orthorhombic ZrBe (Cmcm) | HSE06 (remark: doubtful: it includes the strain energy of another functional's geometry) | energy of formation -0.08 eV per atom
rhombohedral In<sub>2</sub>KCsCl<sub>6</sub> (R3) | PBEsol | energy of formation -1.48 eV per atom
Ti2PdNiZn2In2 (P-4m2) | PET-OMat-S (machine-learned potential) | energy of formation -0.26 eV per atom
monoclinic SnCu<sub>2</sub>MgTe<sub>3</sub>Se (Cm) | vdW-DF-cx | energy of formation -0.23 eV per atom
TeAsI (P3m1) | r2SCAN+rVV10 | energy of formation -0.25 eV per atom
tetragonal La<sub>2</sub>SrO<sub>2</sub>F<sub>4</sub> (I4/mmm) | SevenNet-0+D3(BJ) (machine-learned potential) | energy of formation -3.84 eV per atom
Y6Cd2AlIn3 (I4mm) | LDA (remark: doubtful: it includes the strain energy of another functional's geometry) | energy of formation -0.49 eV per atom
monoclinic LiSO<sub>3</sub>F (lithium fluorosulfate) (C2/m) | rVV10 | energy of formation -1.86 eV per atom
DyZr2N3 (P-3m1) | r2SCAN | energy of formation -1.93 eV per atom
monoclinic CaOBr (C2/m) | r2SCAN | energy of formation -2.27 eV per atom
trigonal In<sub>3</sub>GaAs<sub>4</sub> (P-3m1) | PBEsol | energy of formation -0.01 eV per atom
RbCuC2 (P4/mmm) | MACE-MPA-0 (machine-learned potential) | energy of formation 0.21 eV per atom
monoclinic In<sub>2</sub>KCsO<sub>2</sub> (Cm) | MACE-MPA-0 (machine-learned potential) | energy of formation -1.12 eV per atom
tetragonal Al<sub>2</sub>CuLiSe<sub>4</sub> (I-4) | r2SCAN+D4 (remark: doubtful: it includes the strain energy of another functional's geometry) | energy of formation -0.99 eV per atom
monoclinic In<sub>2</sub>ZnLi<sub>2</sub>Se<sub>4</sub>S (Cm) | PET-OMat-S (machine-learned potential) | energy of formation -0.86 eV per atom
Ag2Sc4BiAsSe4 (C222) | MS0 | energy of formation -0.89 eV per atom
rhombohedral La<sub>2</sub>TeH<sub>4</sub> (R-3m) | AM05 | energy of formation -0.86 eV per atom
tetragonal HfRb<sub>2</sub>ClBr<sub>5</sub> (I4mm) | PBEsol | energy of formation -1.82 eV per atom
orthorhombic GaAl<sub>2</sub>LaN<sub>4</sub> (Pmm2) | r2SCAN+D3(BJ) (remark: doubtful: it includes the strain energy of another functional's geometry) | energy of formation -1.16 eV per atom
TlGeI3 (R-3) | PET-OMat-S (machine-learned potential) | energy of formation -0.58 eV per atom
ZrAgPdAu (Pmmm) | HSE06 | energy of formation -0.32 eV per atom
tetragonal Rh<sub>4</sub>Mg<sub>3</sub>CaN<sub>4</sub> (I-42m) | HSE06 | energy of formation -0.30 eV per atom
Ti2Ir3RhSn2 (C222) | PET-MAD-S 1.6 (machine-learned potential) | energy of formation -0.69 eV per atom
Mg2HgGe (Fm-3m) | r2SCAN+D3(BJ) | energy of formation -0.17 eV per atom
tetragonal NbHf<sub>3</sub>CN<sub>3</sub> (P4/mmm) | BEEF-vdW | energy of formation -1.40 eV per atom
cubic Ta<sub>3</sub>As (Pm-3n) | WC | energy of formation -0.20 eV per atom
Rh3PtAl4 (P4/mmm) | HSE06 | energy of formation -1.28 eV per atom
tetragonal Zn<sub>2</sub>HgMgTe<sub>4</sub> (I-42m) | r2SCAN | energy of formation -0.58 eV per atom
orthorhombic NbHfCo<sub>4</sub>Si<sub>4</sub> (Cmmm) | r2SCAN+rVV10 | energy of formation -0.61 eV per atom
AlInGaAsP2 (C2221) | LDA | energy of formation -0.37 eV per atom
MgHgZnTe3 (Cm) | r2SCAN+D3(BJ) | energy of formation -0.56 eV per atom
trigonal V<sub>3</sub>HfSi<sub>2</sub>C<sub>6</sub> (P3m1) | HSE06 | energy of formation 0.02 eV per atom